DFT results

KNbO3 (space group P4mm, tetragonal), (001) biaxial strain, ε = +1.5% / LDA / calculated band gap 1.46 eV
CuBiSbCl (space group P3m1, trigonal) / HSEsol / calculated band gap 0.93 eV